Computed values

compound  system  method  remark  ΔRA relative to the clean boundary [fΩ m²]  resistance–area product (RA) [fΩ m²]  mean electron reflectance [%]  Landauer conductance per unit cross-sectional area [×10¹⁵ S/m²]
N at the Σ3 (112)[1-10] symmetric tilt grain boundary in fcc Ir  interstitial, 5.52 solute atoms per nm²  PBEsol + Landauer transport  the same calculation in r2SCAN missed its lab check on pure metals' clean boundaries; the solute changed the boundary's structure; may not be converged  0.085  0.648  56.6  0.8732
scandium-containing Σ = 5 (001) twist boundary in face-centred cubic Cu  substituting for Cu, 3.13 solute atoms per nm²  r²SCAN + Landauer transport  this method missed its lab check on pure metals' clean boundaries; may not be converged  0.227  0.385  29.8  0.7757